Calculated properties

With DFT-PBEsol, we obtain for PtCu2Al intermetallic (space group #216) a formation energy of -0.46 eV/atom.

Calculations on Rb2CdF4 (rubidium cadmium fluoride) (space group #139) with vdW-DF2 yield a formation energy of -2.87 eV/atom.

Calculations on Co2AlGa2 intermetallic (space group #164) with DFT-r2SCAN yield a formation energy of -0.24 eV/atom.

Calculations on HfFeIrAl intermetallic (space group #216) with RPA@r²SCAN yield a formation energy of -0.75 eV/atom.

Calculations on NbPd4 intermetallic (space group #87) with DFT-PBEsol yield a formation energy of -0.38 eV/atom.

With DFT-HSE06, we obtain for La3Zn2Sn2 intermetallic (space group #71) a formation energy of -0.73 eV/atom.

Calculations on InBiSb2S6 (space group #8) with r²SCAN+D3(BJ) yield a formation energy of -0.49 eV/atom.

With SOGGA, we obtain for ordered Hg0.75Zn0.25Se0.25Te0.75 (space group #8) a formation energy of -0.19 eV/atom.

Calculations on SrAg2SnSi (strontium silver tin silicide) (space group #107) with SCAN+rVV10 yield a formation energy of -0.35 eV/atom.

With r²SCAN-L, we obtain for Ta2NbN3 (tantalum niobium nitride) (space group #190) a formation energy of -1.30 eV/atom.

Calculations on Zn3LaAl8 intermetallic (space group #156) with MACE-MPA-0 (machine-learned potential) yield a formation energy of 0.00 eV/atom.

Calculations on ZrGe2 (space group Fddd) with AM05 (remark: doubtful: it includes the strain energy of another functional's geometry) yield a formation energy of -0.64 eV/atom.